Task: estimate the r2SCAN+rVV10 result for AlMe2(OiPr) adsorbed on bare wurtzite ZnO(10-10) (adsorbed as the whole molecule, 0.75 per square nanometre).
Answer: shortest bond from adsorbate O to surface Zn 1.97 Å, shortest bond from adsorbate Al to surface O 1.83 Å, largest change in Al-O bond length on adsorption 0.123 Å, largest change in C-O bond length on adsorption 0.030 Å and largest change in Al-C bond length on adsorption 0.026 Å